Simulation summary

* Cs2CdPbBr6 in P4/mmm, #123: r²SCAN enthalpy of mixing ΔH_mix from the Pm-3m end members CsPbBr3 and CsCdBr3 1.913 meV atom⁻¹